Relaxed structures from a DFT study of these cases:
- interstitial H in Ti3SiC2 (P63/mmc)
- a neutral C vacancy in Ti3SiC2 (P63/mmc)
- H trapped at a vacancy of C in Ti3SiC2 (P63/mmc)
- a neutral Si vacancy in Ti3SiC2 (P63/mmc)
- H trapped at a vacancy of Si in Ti3SiC2 (P63/mmc)
- a neutral Ti vacancy in Ti3SiC2 (P63/mmc); the lowest of the inequivalent Ti sites, reconstructed, with one Si atom moved from its own site to a site of Ti
- H trapped at a vacancy of Ti in Ti3SiC2 (P63/mmc); the lowest of the inequivalent Ti sites
- H migration by the interstitial mechanism in Ti3SiC2 (P63/mmc)

They can include metastable forms, forms that only their symmetry keeps from distorting, and reference structures, such as a clean host or a free molecule. Many lattices were held, and may come from another functional. Learned potentials proposed many of the starting structures, and made any amorphous part.

A supercell (64 C, 31 Si and 96 Ti atoms), relaxed in r2SCAN:
191
Lattice="6.1402 -10.6352 0 -12.2805 0 0 0 0 -17.6722" pbc="T T T"
C -4.606 -9.749 -16.399
C -1.535 -9.75 -16.395
C 1.535 -9.75 -16.395
C 4.606 -9.749 -16.399
C -6.14 -7.09 -16.398
C -3.071 -7.089 -16.396
C -0.001 -7.09 -16.392
C 3.071 -7.089 -16.395
C -7.675 -4.431 -16.396
C -4.605 -4.431 -16.397
C -1.537 -4.431 -16.396
C 1.536 -4.431 -16.395
C -9.211 -1.772 -16.397
C -6.14 -1.773 -16.396
C -3.07 -1.773 -16.398
C 0 -1.772 -16.399
Ti -6.14 -8.864 -15.287
Ti -3.072 -8.863 -15.286
Ti 0 -8.863 -15.283
Ti 3.072 -8.864 -15.285
Ti -7.673 -6.204 -15.283
Ti -4.605 -6.204 -15.284
Ti -1.536 -6.203 -15.283
Ti 1.536 -6.204 -15.283
Ti -9.209 -3.545 -15.284
Ti -6.138 -3.546 -15.287
Ti -3.07 -3.545 -15.284
Ti 0 -3.544 -15.286
Ti -10.746 -0.886 -15.289
Ti -7.675 -0.887 -15.284
Ti -4.603 -0.888 -15.283
Ti -1.534 -0.886 -15.287
Si 6.138 -10.634 -13.255
Si -7.672 -7.98 -13.255
Si -4.608 -7.979 -13.255
Si -1.542 -7.978 -13.255
Si 1.544 -7.982 -13.255
Si -9.203 -5.32 -13.255
Si -6.136 -5.315 -13.255
Si -3.072 -5.317 -13.255
Si -0.002 -5.311 -13.255
Si -7.669 -2.662 -13.255
Si -4.605 -2.664 -13.255
Si -1.534 -2.655 -13.255
Si 1.533 -2.655 -13.255
Si -9.215 -0.001 -13.255
Si -6.135 -0.005 -13.255
Si -3.065 -0.002 -13.255
Ti -6.14 -8.864 -11.222
Ti -3.072 -8.863 -11.223
Ti 0 -8.863 -11.226
Ti 3.072 -8.864 -11.224
Ti -7.673 -6.205 -11.226
Ti -4.605 -6.204 -11.225
Ti -1.536 -6.203 -11.226
Ti 1.536 -6.204 -11.226
Ti -9.209 -3.545 -11.225
Ti -6.138 -3.546 -11.222
Ti -3.07 -3.545 -11.226
Ti 0 -3.544 -11.223
Ti -10.747 -0.886 -11.22
Ti -7.675 -0.887 -11.225
Ti -4.603 -0.888 -11.226
Ti -1.534 -0.886 -11.222
C -4.606 -9.749 -10.11
C -1.535 -9.75 -10.114
C 1.535 -9.75 -10.114
C 4.606 -9.749 -10.11
C -6.14 -7.09 -10.111
C -3.071 -7.089 -10.113
C -0.001 -7.09 -10.117
C 3.071 -7.089 -10.114
C -7.675 -4.431 -10.113
C -4.605 -4.431 -10.112
C -1.536 -4.431 -10.113
C 1.536 -4.431 -10.114
C -9.21 -1.772 -10.113
C -6.14 -1.773 -10.113
C -3.07 -1.773 -10.111
C 0 -1.772 -10.11
Ti -7.675 -7.972 -8.834
Ti -4.606 -7.972 -8.833
Ti -1.533 -7.976 -8.835
Ti 1.534 -7.976 -8.835
Ti -6.141 -5.319 -8.827
Ti -3.071 -5.317 -8.832
Ti 0 -5.319 -8.835
Ti 3.07 -5.318 -8.833
Ti -10.741 -2.661 -8.834
Ti -7.675 -2.659 -8.828
Ti -4.605 -2.658 -8.827
Ti -1.539 -2.66 -8.833
Ti -9.207 -0.003 -8.834
Ti -6.14 0 -8.833
Ti -3.074 -0.002 -8.834
Ti -0.001 0 -8.819
C -3.074 -8.865 -7.553
C 3.073 -8.864 -7.553
C 0 -3.54 -7.553
C -6.141 -8.863 -7.529
C 0 -8.861 -7.55
C -7.673 -6.205 -7.543
C -4.609 -6.205 -7.541
C -1.534 -6.204 -7.546
C 1.533 -6.204 -7.55
C -9.21 -3.542 -7.544
C -6.141 -3.545 -7.547
C -3.071 -3.541 -7.541
C -10.746 -0.886 -7.529
C -7.678 -0.888 -7.544
C -4.602 -0.888 -7.543
C -1.535 -0.886 -7.529
Ti -4.576 -9.732 -6.46
Ti 4.574 -9.731 -6.46
Ti 0.001 -1.805 -6.459
Ti -1.529 -9.752 -6.441
Ti 1.527 -9.751 -6.441
Ti -6.143 -7.099 -6.418
Ti -3.07 -7.084 -6.44
Ti 0 -7.09 -6.432
Ti 3.068 -7.082 -6.441
Ti -7.676 -4.431 -6.438
Ti -4.607 -4.431 -6.438
Ti -1.54 -4.435 -6.44
Ti 1.54 -4.435 -6.441
Ti -9.217 -1.769 -6.419
Ti -6.141 -1.772 -6.438
Ti -3.064 -1.766 -6.418
Si -3.129 -10.55 -4.418
Si 3.123 -10.533 -4.419
Si -4.558 -8.076 -4.418
Si 4.544 -8.074 -4.418
Si -1.563 -7.999 -4.418
Si 1.564 -7.992 -4.418
Si -9.199 -5.304 -4.419
Si -6.147 -5.335 -4.419
Si -3.084 -5.309 -4.419
Si 0.004 -5.282 -4.418
Si 1.432 -2.652 -4.418
Si -7.691 -2.649 -4.418
Si -4.594 -2.645 -4.419
Si -1.425 -2.649 -4.418
Si -6.146 -0.016 -4.418
Ti -1.53 -9.752 -2.396
Ti 1.527 -9.751 -2.396
Ti -4.577 -9.733 -2.377
Ti 4.574 -9.731 -2.377
Ti -6.143 -7.099 -2.419
Ti -3.07 -7.084 -2.396
Ti 0 -7.09 -2.405
Ti 3.068 -7.082 -2.396
Ti -7.676 -4.431 -2.399
Ti -4.607 -4.431 -2.399
Ti -1.54 -4.434 -2.396
Ti 1.54 -4.434 -2.396
Ti -9.217 -1.769 -2.417
Ti -6.141 -1.772 -2.399
Ti -3.064 -1.766 -2.419
Ti 0 -1.806 -2.377
C -6.14 -8.863 -1.308
C -3.074 -8.865 -1.284
C -0.001 -8.861 -1.288
C 3.073 -8.864 -1.284
C -7.673 -6.205 -1.294
C -4.609 -6.205 -1.296
C -1.534 -6.204 -1.291
C 1.533 -6.204 -1.287
C -9.21 -3.542 -1.293
C -6.141 -3.545 -1.29
C -3.071 -3.541 -1.296
C 0 -3.54 -1.284
C -10.746 -0.886 -1.308
C -7.678 -0.888 -1.293
C -4.602 -0.887 -1.294
C -1.535 -0.886 -1.308
Ti -7.675 -7.972 -0.003
Ti -4.606 -7.972 -0.004
Ti -1.533 -7.976 -0.002
Ti 1.534 -7.976 -0.002
Ti -6.141 -5.318 -0.009
Ti -3.071 -5.317 -0.005
Ti 0 -5.319 -0.002
Ti 3.07 -5.318 -0.004
Ti -10.741 -2.661 -0.003
Ti -7.675 -2.659 -0.009
Ti -4.605 -2.658 -0.009
Ti -1.539 -2.66 -0.004
Ti -9.207 -0.002 -0.003
Ti -6.14 0 -0.004
Ti -3.074 -0.002 -0.003
Ti -0.001 0 -0.017

A supercell (64 C, 1 H, 31 Si and 96 Ti atoms), relaxed in r2SCAN:
192
Lattice="6.1402 -10.6352 0 -12.2805 0 0 0 0 -17.6722" pbc="T T T"
Ti 0 0 -17.654
C -4.604 -9.748 -16.387
C -1.534 -9.749 -16.393
C 1.534 -9.749 -16.393
C 4.604 -9.748 -16.387
C -6.14 -7.088 -16.392
C -3.07 -7.089 -16.394
C 0 -7.09 -16.394
C 3.069 -7.089 -16.393
C -7.675 -4.432 -16.396
C -4.605 -4.432 -16.398
C -1.536 -4.433 -16.394
C 1.535 -4.432 -16.393
C -9.209 -1.774 -16.39
C -6.14 -1.773 -16.396
C -3.072 -1.774 -16.392
C 0 -1.774 -16.386
Ti -6.14 -8.861 -15.276
Ti -3.069 -8.862 -15.281
Ti 0 -8.862 -15.282
Ti 3.07 -8.862 -15.281
Ti -7.674 -6.204 -15.283
Ti -4.604 -6.203 -15.284
Ti -1.535 -6.204 -15.282
Ti 1.535 -6.204 -15.282
Ti -9.208 -3.546 -15.283
Ti -6.139 -3.546 -15.287
Ti -3.07 -3.546 -15.284
Ti 0 -3.547 -15.281
Ti -10.743 -0.888 -15.276
Ti -7.673 -0.887 -15.283
Ti -4.605 -0.887 -15.283
Ti -1.537 -0.887 -15.276
Si 6.138 -10.634 -13.252
Si -7.675 -7.974 -13.253
Si -4.605 -7.972 -13.253
Si -1.537 -7.978 -13.254
Si 1.54 -7.979 -13.254
Si -9.206 -5.319 -13.255
Si -6.136 -5.316 -13.255
Si -3.071 -5.317 -13.255
Si 0 -5.315 -13.254
Si -10.742 -2.661 -13.253
Si -7.668 -2.663 -13.254
Si -4.604 -2.663 -13.255
Si -1.538 -2.661 -13.253
Si -9.207 -0.001 -13.253
Si -6.137 -0.003 -13.255
Si -3.072 -0.002 -13.253
Ti -6.14 -8.862 -11.226
Ti -3.07 -8.862 -11.225
Ti 0 -8.863 -11.225
Ti 3.07 -8.863 -11.225
Ti -7.673 -6.203 -11.225
Ti -4.605 -6.202 -11.225
Ti -1.536 -6.203 -11.225
Ti 1.536 -6.204 -11.225
Ti -9.208 -3.546 -11.224
Ti -6.138 -3.546 -11.221
Ti -3.071 -3.546 -11.225
Ti 0 -3.546 -11.225
Ti -10.745 -0.887 -11.225
Ti -7.673 -0.888 -11.224
Ti -4.605 -0.888 -11.225
Ti -1.535 -0.887 -11.226
C -4.605 -9.748 -10.117
C -1.534 -9.749 -10.115
C 1.534 -9.75 -10.114
C 4.604 -9.748 -10.116
C -6.14 -7.089 -10.113
C -3.07 -7.088 -10.114
C 0 -7.09 -10.117
C 3.07 -7.089 -10.114
C -7.675 -4.431 -10.111
C -4.605 -4.431 -10.111
C -1.537 -4.432 -10.114
C 1.536 -4.432 -10.114
C -9.209 -1.773 -10.114
C -6.14 -1.773 -10.111
C -3.071 -1.773 -10.113
C 0 -1.773 -10.117
Ti -7.676 -7.97 -8.84
Ti -4.606 -7.97 -8.839
Ti -1.533 -7.975 -8.834
Ti 1.533 -7.975 -8.834
Ti -6.141 -5.318 -8.826
Ti -3.071 -5.317 -8.831
Ti 0 -5.32 -8.834
Ti 3.07 -5.318 -8.831
Ti -10.74 -2.662 -8.839
Ti -7.675 -2.659 -8.826
Ti -4.605 -2.658 -8.826
Ti -1.541 -2.662 -8.839
Ti -9.204 -0.003 -8.84
Ti -6.14 0 -8.831
Ti -3.076 -0.003 -8.839
Ti 0 0 -8.83
C -3.072 -8.864 -7.558
C 3.071 -8.863 -7.558
C 0 -3.542 -7.557
C -6.141 -8.864 -7.542
C -0.001 -8.861 -7.546
C -7.673 -6.206 -7.542
C -4.609 -6.206 -7.541
C -1.535 -6.204 -7.543
C 1.534 -6.204 -7.546
C -9.21 -3.542 -7.543
C -6.14 -3.545 -7.545
C -3.07 -3.541 -7.541
C -10.747 -0.885 -7.541
C -7.678 -0.888 -7.543
C -4.603 -0.887 -7.542
C -1.534 -0.885 -7.541
Ti -4.572 -9.729 -6.479
Ti 4.571 -9.729 -6.478
Ti 0 -1.81 -6.477
Ti -1.531 -9.752 -6.441
Ti 1.528 -9.751 -6.44
Ti -6.142 -7.105 -6.423
Ti -3.071 -7.085 -6.44
Ti 0 -7.09 -6.426
Ti 3.068 -7.083 -6.44
Ti -7.676 -4.431 -6.436
Ti -4.606 -4.431 -6.435
Ti -1.54 -4.433 -6.44
Ti 1.54 -4.433 -6.44
Ti -9.222 -1.766 -6.424
Ti -6.141 -1.772 -6.435
Ti -3.058 -1.763 -6.422
Si -3.147 -10.562 -4.421
Si 3.143 -10.546 -4.421
Si -4.581 -8.086 -4.421
Si 4.565 -8.084 -4.421
Si -1.57 -7.998 -4.419
Si 1.566 -7.994 -4.418
Si -9.201 -5.306 -4.418
Si -6.145 -5.345 -4.417
Si -3.08 -5.311 -4.418
Si 0.001 -5.278 -4.419
Si -7.699 -2.646 -4.417
Si -4.584 -2.641 -4.417
Si -1.429 -2.626 -4.421
Si 1.434 -2.628 -4.421
Si -6.145 -0.013 -4.418
H -0.002 0.001 -3.244
Ti -4.63 -9.764 -2.383
Ti -1.543 -9.752 -2.396
Ti 1.541 -9.751 -2.396
Ti 4.627 -9.762 -2.382
Ti -6.142 -7.102 -2.412
Ti -3.077 -7.096 -2.397
Ti 0 -7.09 -2.407
Ti 3.074 -7.094 -2.396
Ti -7.676 -4.431 -2.398
Ti -4.606 -4.431 -2.398
Ti -1.533 -4.423 -2.397
Ti 1.533 -4.424 -2.396
Ti -9.22 -1.767 -2.411
Ti -6.141 -1.772 -2.398
Ti -3.061 -1.765 -2.413
Ti 0 -1.745 -2.383
C -6.14 -8.857 -1.274
C -3.074 -8.865 -1.279
C -0.001 -8.862 -1.293
C 3.072 -8.864 -1.278
C -7.673 -6.207 -1.293
C -4.609 -6.207 -1.295
C -1.536 -6.204 -1.296
C 1.534 -6.204 -1.293
C -9.211 -3.541 -1.292
C -6.14 -3.545 -1.29
C -3.069 -3.54 -1.295
C 0 -3.541 -1.279
C -10.74 -0.89 -1.273
C -7.679 -0.887 -1.292
C -4.601 -0.887 -1.293
C -1.541 -0.89 -1.273
Ti -4.605 -7.977 -0.003
Ti -1.535 -7.977 -0.004
Ti 1.535 -7.976 -0.004
Ti 4.605 -7.976 -0.002
Ti -6.14 -5.319 -0.008
Ti -3.069 -5.318 -0.007
Ti 0 -5.318 -0.004
Ti 3.069 -5.318 -0.006
Ti -7.676 -2.658 -0.007
Ti -4.604 -2.658 -0.008
Ti -1.535 -2.659 -0.003
Ti 1.536 -2.66 -0.002
Ti -9.21 0 -0.002
Ti -6.14 0.001 -0.006
Ti -3.071 0 -0.002

A supercell (64 C, 32 Si and 95 Ti atoms), relaxed in r2SCAN:
191
Lattice="6.1402 -10.6352 0 -12.2805 0 0 0 0 -17.6722" pbc="T T T"
C -4.605 -9.76 -16.419
C -1.539 -9.761 -16.421
C 1.54 -9.761 -16.419
C 4.608 -9.76 -16.419
C -6.139 -7.099 -16.419
C -3.071 -7.101 -16.416
C 0.001 -7.102 -16.409
C 3.073 -7.1 -16.415
C -7.673 -4.44 -16.419
C -4.605 -4.441 -16.42
C -1.538 -4.443 -16.399
C 1.539 -4.443 -16.398
C -9.21 -1.784 -16.413
C -6.139 -1.783 -16.422
C -3.069 -1.784 -16.413
C 0.001 -1.784 -16.406
Ti -6.138 -8.869 -15.302
Ti -3.069 -8.872 -15.303
Ti 0.001 -8.878 -15.303
Ti 3.073 -8.872 -15.302
Ti -7.671 -6.212 -15.306
Ti -4.605 -6.212 -15.306
Ti -1.536 -6.217 -15.297
Ti 1.539 -6.217 -15.298
Ti -9.201 -3.556 -15.296
Ti -6.138 -3.554 -15.307
Ti -3.076 -3.557 -15.296
Ti 0.001 -3.556 -15.28
Ti -10.744 -0.895 -15.299
Ti -7.673 -0.896 -15.306
Ti -4.606 -0.896 -15.306
Ti -1.534 -0.895 -15.299
Si -6.139 -10.631 -13.271
Si -7.668 -7.975 -13.273
Si -4.6 -7.974 -13.273
Si -1.532 -7.98 -13.273
Si 1.538 -7.979 -13.273
Si -9.201 -5.321 -13.269
Si -6.136 -5.323 -13.271
Si -3.076 -5.322 -13.269
Si 0.001 -5.329 -13.267
Si -10.735 -2.661 -13.267
Si -7.664 -2.663 -13.27
Si -4.608 -2.666 -13.27
Si -1.548 -2.66 -13.268
Si -9.208 -0.003 -13.272
Si -6.142 -0.014 -13.275
Si -3.069 -0.006 -13.273
Ti -6.139 -8.855 -11.245
Ti -3.068 -8.856 -11.242
Ti 0.001 -8.86 -11.243
Ti 3.071 -8.858 -11.244
Ti -7.674 -6.199 -11.236
Ti -4.603 -6.199 -11.236
Ti -1.535 -6.199 -11.238
Ti 1.537 -6.2 -11.237
Ti -9.207 -3.543 -11.236
Ti -6.138 -3.544 -11.234
Ti -3.072 -3.544 -11.237
Ti 0.001 -3.542 -11.244
Ti -10.743 -0.882 -11.242
Ti -7.673 -0.884 -11.238
Ti -4.607 -0.885 -11.238
Ti -1.536 -0.882 -11.243
C -4.603 -9.741 -10.133
C -1.533 -9.742 -10.13
C 1.534 -9.743 -10.131
C 4.605 -9.741 -10.133
C -6.139 -7.084 -10.127
C -3.069 -7.084 -10.125
C 0.001 -7.085 -10.129
C 3.07 -7.085 -10.126
C -7.675 -4.428 -10.121
C -4.604 -4.428 -10.12
C -1.535 -4.427 -10.128
C 1.537 -4.427 -10.129
C -9.209 -1.769 -10.129
C -6.14 -1.771 -10.123
C -3.071 -1.769 -10.129
C 0 -1.767 -10.136
Ti -6.14 -10.614 -8.865
Ti -3.065 -10.624 -8.855
Ti 3.066 -10.624 -8.856
Ti -10.742 -2.656 -8.851
Ti -1.538 -2.656 -8.851
Ti 0.001 -10.63 -8.848
Ti -7.676 -7.97 -8.848
Ti -4.604 -7.969 -8.846
Ti -1.533 -7.97 -8.848
Ti 1.534 -7.97 -8.849
Ti -9.212 -5.31 -8.838
Ti -6.139 -5.31 -8.837
Ti -3.067 -5.31 -8.838
Ti 0.001 -5.309 -8.843
Ti -7.673 -2.658 -8.843
Ti -4.605 -2.657 -8.843
C -6.14 -8.857 -7.562
C -3.07 -8.857 -7.559
C 0 -8.857 -7.561
C 3.07 -8.857 -7.563
C -7.676 -6.193 -7.56
C -4.603 -6.193 -7.558
C 1.532 -6.181 -7.551
C 0.001 -3.54 -7.574
C -10.738 -0.871 -7.572
C -7.68 -0.883 -7.563
C -4.6 -0.883 -7.563
C -1.542 -0.87 -7.572
C -1.53 -6.182 -7.55
C -9.22 -3.538 -7.532
C -6.139 -3.543 -7.546
C -3.059 -3.539 -7.532
Ti -6.141 -7.085 -6.458
Ti -3.071 -7.084 -6.457
Ti 0.002 -7.087 -6.454
Ti 3.073 -7.084 -6.459
Ti -6.14 -1.772 -6.453
Ti -9.197 -1.748 -6.473
Ti -3.083 -1.748 -6.472
Ti 0 -1.728 -6.542
Ti -4.602 -9.744 -6.445
Ti -1.534 -9.738 -6.449
Ti 1.535 -9.737 -6.45
Ti 4.6 -9.742 -6.445
Ti -7.684 -4.422 -6.431
Ti -4.595 -4.421 -6.431
Ti -1.512 -4.419 -6.424
Ti 1.513 -4.42 -6.424
Si -0.003 -0.112 -4.452
Si -7.665 -7.981 -4.441
Si -4.63 -7.985 -4.442
Si -1.546 -7.952 -4.434
Si 1.558 -7.952 -4.434
Si 0.005 -5.369 -4.405
Si -6.142 -5.311 -4.435
Si -3.025 -5.345 -4.429
Si 3.034 -5.348 -4.429
Si -7.752 -2.583 -4.438
Si -4.531 -2.577 -4.439
Si -9.174 -0.081 -4.437
Si -3.115 -0.075 -4.437
Si -6.141 -0.029 -4.436
Si -0.011 -2.848 -4.305
Ti -4.612 -9.762 -2.445
Ti -1.535 -9.754 -2.422
Ti 1.536 -9.754 -2.421
Ti 4.61 -9.762 -2.445
Ti -6.141 -7.094 -2.414
Ti -3.074 -7.101 -2.409
Ti 0.001 -7.106 -2.407
Ti 3.075 -7.101 -2.407
Ti -7.687 -4.433 -2.438
Ti -4.593 -4.433 -2.438
Ti -1.504 -4.448 -2.417
Ti 1.505 -4.447 -2.417
Ti -9.213 -1.772 -2.409
Ti -6.14 -1.785 -2.421
Ti -3.067 -1.772 -2.41
Si -0.001 -1.85 -2.093
C -10.784 -0.921 -1.36
C -1.496 -0.921 -1.359
C -6.14 -8.883 -1.323
C -3.078 -8.88 -1.317
C 0.001 -8.878 -1.308
C 3.079 -8.88 -1.313
C -7.675 -6.207 -1.31
C -4.604 -6.207 -1.312
C -1.533 -6.204 -1.308
C 1.535 -6.203 -1.306
C -9.223 -3.552 -1.328
C -6.139 -3.554 -1.325
C -3.055 -3.553 -1.33
C -7.693 -0.902 -1.313
C -4.587 -0.902 -1.312
C 0.001 -3.567 -1.244
Ti -4.606 -7.988 -0.028
Ti -1.536 -7.989 -0.021
Ti 1.538 -7.989 -0.02
Ti 4.608 -7.989 -0.027
Ti -6.139 -5.323 -0.032
Ti -3.071 -5.327 -0.026
Ti 0.001 -5.327 -0.005
Ti 3.073 -5.327 -0.025
Ti -7.675 -2.67 -0.029
Ti -4.603 -2.669 -0.029
Ti -1.54 -2.688 -0.002
Ti 1.544 -2.688 0.001
Ti -9.218 -0.009 -0.023
Ti -6.139 -0.014 -0.025
Ti -3.06 -0.01 -0.023
Ti 0.001 -0.006 -0.021

A supercell (64 C, 32 Si and 95 Ti atoms), relaxed in r2SCAN:
191
Lattice="6.1402 -10.6352 0 -12.2805 0 0 0 0 -17.6722" pbc="T T T"
Ti -6.138 -10.621 -17.67
C -4.603 -9.745 -16.405
C -1.535 -9.747 -16.419
C 1.54 -9.748 -16.418
C 4.609 -9.745 -16.406
C -6.137 -7.085 -16.411
C -3.067 -7.085 -16.416
C 0.002 -7.085 -16.419
C 3.072 -7.086 -16.414
C -7.673 -4.428 -16.415
C -4.602 -4.428 -16.417
C -1.534 -4.429 -16.413
C 1.538 -4.429 -16.412
C -9.208 -1.769 -16.411
C -6.137 -1.769 -16.415
C -3.068 -1.77 -16.412
C 0.002 -1.771 -16.403
Ti -6.137 -8.854 -15.291
Ti -3.065 -8.858 -15.301
Ti 0.003 -8.86 -15.306
Ti 3.071 -8.859 -15.3
Ti -7.672 -6.198 -15.301
Ti -4.601 -6.198 -15.301
Ti -1.531 -6.201 -15.305
Ti 1.536 -6.202 -15.304
Ti -9.203 -3.545 -15.297
Ti -6.136 -3.542 -15.306
Ti -3.07 -3.544 -15.299
Ti 0.002 -3.544 -15.294
Ti -10.741 -0.883 -15.291
Ti -7.669 -0.884 -15.3
Ti -4.604 -0.885 -15.3
Ti -1.534 -0.883 -15.29
Si -6.142 -10.626 -13.267
Si -3.059 -10.628 -13.267
Si 0.007 -10.633 -13.271
Si 3.067 -10.631 -13.268
Si -7.673 -7.965 -13.268
Si -4.599 -7.965 -13.268
Si -1.532 -7.971 -13.271
Si 1.541 -7.972 -13.272
Si -9.208 -5.317 -13.269
Si -6.129 -5.306 -13.268
Si -3.065 -5.312 -13.269
Si 0 -5.314 -13.268
Si -10.737 -2.662 -13.267
Si -7.665 -2.656 -13.268
Si -4.604 -2.663 -13.268
Si -1.54 -2.661 -13.267
Ti -6.137 -8.853 -11.243
Ti -3.065 -8.854 -11.238
Ti 0.003 -8.855 -11.237
Ti 3.072 -8.855 -11.239
Ti -7.671 -6.195 -11.238
Ti -4.6 -6.194 -11.237
Ti -1.532 -6.196 -11.234
Ti 1.538 -6.197 -11.235
Ti -9.205 -3.541 -11.237
Ti -6.135 -3.539 -11.232
Ti -3.068 -3.541 -11.236
Ti 0.002 -3.541 -11.237
Ti -10.741 -0.881 -11.243
Ti -7.67 -0.88 -11.237
Ti -4.603 -0.882 -11.238
Ti -1.534 -0.881 -11.243
C -4.601 -9.741 -10.133
C -1.53 -9.741 -10.126
C 1.536 -9.742 -10.125
C 4.607 -9.741 -10.133
C -6.137 -7.081 -10.127
C -3.066 -7.081 -10.123
C 0.002 -7.083 -10.123
C 3.072 -7.081 -10.124
C -7.672 -4.425 -10.123
C -4.602 -4.424 -10.12
C -1.533 -4.426 -10.121
C 1.538 -4.425 -10.124
C -9.206 -1.767 -10.128
C -6.137 -1.766 -10.121
C -3.069 -1.767 -10.125
C 0.003 -1.767 -10.133
Ti -6.138 -10.625 -8.854
Ti -3.062 -10.632 -8.851
Ti 3.068 -10.632 -8.851
Ti -7.673 -7.964 -8.852
Ti -4.603 -7.964 -8.852
Ti -10.736 -2.656 -8.852
Ti -1.539 -2.655 -8.85
Ti 0.003 -10.627 -8.841
Ti -1.529 -7.968 -8.841
Ti 1.534 -7.967 -8.841
Ti -9.209 -5.309 -8.838
Ti -6.138 -5.311 -8.838
Ti -3.066 -5.308 -8.836
Ti 0.003 -5.311 -8.838
Ti -7.674 -2.652 -8.837
Ti -4.6 -2.651 -8.835
C -6.138 -8.856 -7.557
C -3.073 -8.86 -7.564
C 0.002 -8.855 -7.552
C 3.077 -8.859 -7.565
C -7.67 -6.198 -7.555
C -4.606 -6.198 -7.552
C -6.137 -3.539 -7.557
C 0.003 -3.535 -7.554
C -10.738 -0.875 -7.571
C -7.68 -0.882 -7.553
C -1.537 -0.875 -7.569
C -1.532 -6.189 -7.543
C 1.537 -6.189 -7.547
C -9.21 -3.533 -7.547
C -3.065 -3.532 -7.541
C -4.594 -0.882 -7.55
Ti -4.581 -9.732 -6.487
Ti 4.585 -9.731 -6.486
Ti -3.073 -7.082 -6.451
Ti 3.076 -7.08 -6.453
Ti -6.138 -1.767 -6.454
Ti 0.004 -1.779 -6.52
Ti -1.532 -9.749 -6.445
Ti 1.535 -9.747 -6.446
Ti -6.139 -7.095 -6.438
Ti 0.003 -7.079 -6.433
Ti -7.675 -4.424 -6.445
Ti -4.602 -4.423 -6.442
Ti -1.536 -4.415 -6.426
Ti 1.544 -4.415 -6.429
Ti -9.227 -1.756 -6.426
Ti -3.047 -1.753 -6.421
Si -3.158 -10.571 -4.43
Si 3.153 -10.548 -4.43
Si -4.589 -8.095 -4.435
Si 4.582 -8.092 -4.434
Si -1.575 -7.995 -4.431
Si 1.576 -7.984 -4.431
Si -9.199 -5.321 -4.433
Si -6.146 -5.327 -4.433
Si -3.077 -5.326 -4.433
Si 0.01 -5.29 -4.417
Si -7.675 -2.646 -4.436
Si -4.605 -2.634 -4.436
Si -1.304 -2.457 -4.388
Si 1.33 -2.456 -4.394
Si -6.143 -0.016 -4.433
Ti -1.533 -9.751 -2.42
Ti -4.587 -9.741 -2.387
Ti 1.535 -9.749 -2.419
Ti 4.589 -9.739 -2.386
Ti -6.14 -7.104 -2.432
Ti -3.074 -7.087 -2.415
Ti 0.002 -7.091 -2.426
Ti 3.077 -7.085 -2.413
Ti -7.673 -4.429 -2.418
Ti -4.605 -4.428 -2.421
Ti -1.533 -4.413 -2.433
Ti 1.538 -4.411 -2.432
Ti -9.22 -1.765 -2.436
Ti -6.138 -1.771 -2.412
Ti -3.056 -1.762 -2.439
Si -0.001 -1.825 -2.117
C -6.138 -8.868 -1.308
C -3.08 -8.873 -1.303
C 0.002 -8.86 -1.312
C 3.083 -8.871 -1.301
C -7.67 -6.204 -1.312
C -4.607 -6.204 -1.315
C -1.532 -6.193 -1.321
C 1.536 -6.192 -1.317
C -9.215 -3.534 -1.319
C -6.138 -3.543 -1.308
C -3.061 -3.533 -1.325
C 0.002 -3.529 -1.313
C -10.788 -0.901 -1.34
C -7.682 -0.887 -1.312
C -4.594 -0.886 -1.314
C -1.491 -0.899 -1.337
Ti 0.003 -10.632 -0.024
Ti -7.672 -7.97 -0.015
Ti -4.605 -7.97 -0.017
Ti -1.533 -7.973 -0.024
Ti 1.538 -7.973 -0.024
Ti -9.21 -5.313 -0.026
Ti -6.138 -5.316 -0.027
Ti -3.067 -5.313 -0.028
Ti 0.003 -5.309 -0.028
Ti -10.734 -2.661 -0.003
Ti -7.675 -2.655 -0.027
Ti -4.6 -2.655 -0.028
Ti -1.542 -2.66 -0.005
Ti -9.207 -0.005 -0.013
Ti -3.068 -0.006 -0.013
